Simulation summary

At the DFT (r2SCAN) level, TiYAl₂O₆ [P4/mmm] shows an electronic density of states near the Fermi level (within about 0.2 eV) of 0.132 states/eV per atom, a spin polarization ratio near the Fermi energy of 100 % and a largest on-site spin moment of 1.068 Bohr magnetons.

At the DFT-PBEsol level, CdHg₂Se₃ [Imm2] (remark: without LO-TO splitting) shows a highest Γ-point phonon frequency of 185 cm^-1.

According to DFT-PBE, Bi₃V₃N₈ [Pm] has a bulk elastic modulus of 44 GPa.

At the DFT (LDA) level, TiWRu₃Ni₃ [Pmm2] shows an electronic density of states near the Fermi level (within about 0.2 eV) of 0.972 states/eV per atom.

At the HSE06@PBE level, beta-Si3N4 [P63/m] (at 1.5 GPa) shows a calculated E_gap of 5.73 eV. As measured, Si3N4 (amorphous) at ambient pressure has a band gap of 5.0 eV (298 K).

According to DFT-PBE, Bi₂O₂Te [I4/mmm] has an electronic density of states near the Fermi level (within about 0.2 eV) of 0.049 states/eV per atom.

According to PET-OMat-S (machine-learned potential), CuPt-ordered InGaSb₂ (under uniaxial strain of +2% in the [112̄0] direction, other dimensions fixed) has a lowest zone-center optical phonon frequency (negative if imaginary) of 30.00 cm^-1.

According to r²SCAN+D3(BJ), Zr₂SSe₂Te [P3m1] (cell parameters taken from Mo₂SSe₂Te) has a calculated E_gap of 0.00 eV.